Simulation summary

[r2SCAN meta-GGA] ordered Sn₀.₃₇₅Si₀.₂₅Ge₀.₃₇₅ (space group Cm): average distance from Ge to its 4 nearest neighbors = 2.558 Å, average distance from Si to its 4 nearest neighbors = 2.522 Å
[DFT (PBEsol)] ordered HfGe₀.₅Si₁.₅N₄ (space group Cm): average distance from Ge to its 4 nearest neighbors = 1.985 Å, average distance from Hf to its 4 nearest neighbors = 2.070 Å
[DFT (PBEsol)] ordered Sn₀.₂₅Ge₀.₁₂₅Si₀.₆₂₅ (space group P1): average distance from Ge to its 4 nearest neighbors = 2.477 Å
[r2SCAN meta-GGA] Sn2GeCSi8 (space group Cm): average distance from Ge to its 4 nearest neighbors = 2.393 Å, average distance from C to its 4 nearest neighbors = 2.174 Å
[DFT (PBEsol)] Hf₃Ge₂SiN₈ (space group C2/m): average distance from Ge to its 4 nearest neighbors = 2.027 Å, average distance from Hf to its 4 nearest neighbors = 2.077 Å
[DFT (PBE)] ordered Si₀.₅Sn₀.₁₂₅Ge₀.₃₇₅ (space group Pm): average distance from Ge to its 4 nearest neighbors = 2.490 Å, average distance from Sn to its 4 nearest neighbors = 2.576 Å
[DFT (PBE)] ordered Sn₀.₅Ge₀.₅BiSbTe₄ (space group P2): average distance from Ge to its 4 nearest neighbors = 2.965 Å, average distance from Sn to its 4 nearest neighbors = 3.075 Å
[DFT (PBEsol)] ZrGeSi₄N₈ (space group Pm): average distance from Ge to its 4 nearest neighbors = 1.873 Å, average distance from Zr to its 4 nearest neighbors = 2.003 Å
[DFT (PBE)] GeSiN₂O (space group Cm): average distance from Ge to its 4 nearest neighbors = 1.827 Å
[DFT (PBE)] ordered Ge₁.₅Si₁.₅N₄ (space group Pm): average distance from Ge to its 4 nearest neighbors = 1.843 Å
[DFT (PBEsol)] ordered Sn₀.₅Si₀.₂₅Ge₀.₂₅O₂ (space group P1): average distance from Ge to its 4 nearest neighbors = 1.748 Å
[DFT-LDA] ordered Li₂Si₀.₅Ge₁.₅O₅ (space group P1): average distance from Ge to its 4 nearest neighbors = 1.747 Å
[DFT (PBE)] barium zirconium aluminum germanide (BaZrAl₄Ge₄) (space group P2/m): average distance from Ge to its 4 nearest neighbors = 2.587 Å